DFT results

Calculations on Ta2CrMo2Fe (space group C2/m) with SevenNet-0 (machine-learned potential) yield a Voigt–Reuss–Hill shear modulus of 46.23 GPa, a Young's modulus (Voigt–Reuss–Hill average) of 129.0 GPa, a maximum zone-centre vibrational frequency of the computational cell of 280.6 1/cm, an enthalpy of mixing ΔH_mix from the R3̄m end members Ta₂Cr₃Fe and Ta₂Mo₃Fe of 19.14 meV per atom, a ν_VRH of 0.395 and a polycrystalline longitudinal sound velocity of 4.712 km/s.